Calculated properties

When the silver gold gallium telluride AgAuGa2Te8 in P-1 is calculated with HSE06, the computed energy band gap is 0.00 eV.
When HgAg2SiS4 in Pmn21 (-4.5% biaxial (001) strain at constant perpendicular cell length) is calculated with PBE0, the computed energy band gap is 2.58 eV.
When ZrYSbO6 in P312 is calculated with HSE06, the computed energy band gap is 5.09 eV.
We ran optB88-vdW on InSc2B2N5 in R3m (at a pressure of 1.5 GPa) and found that its computed energy band gap is 0.00 eV.
We ran GW (G0W0 from r2SCAN) on Al3Ga3Sb2PAs3 in Cm (-1.5% strain applied along the [100] axis) and found that its computed energy band gap is 1.41 eV.
We ran r2SCAN0 on ZnCuMo2O8 in P-1 and found that its computed energy band gap is 4.27 eV.
We ran WC on Lu2S2Te in P-3m1 and found that its computed energy band gap is 1.25 eV.
When intermetallic V6MnCo in Cmmm (Cmmm ordered phase) is calculated with HISS, the computed energy band gap is 0.00 eV.